Calculations on BaFeGaO4 in P6_3 with r²SCAN+U yield a net moment of 0.00 μB per atom.